Calculated properties

We ran r2SCAN on Cu1 In1 Te2 (space group P4/mmm, #123) (remark: doubtful: it includes the strain energy of another functional's geometry) and found that its energy per atom referenced to the P3m1 structure is 203.9 meV/atom.
When Nb1 P2 Ta1 (space group P1, #1) is calculated with r2SCAN, the volume is 16 A^3/atom.